Calculated properties

At the DFT-PBEsol level, a substitutional sodium impurity at the zirconium site in ZrIr₅P [P4/mmm] (1/4 substitution) shows an electronic DOS in a window of about ±0.4 eV centered on the Fermi energy of 0.737 states/eV per atom.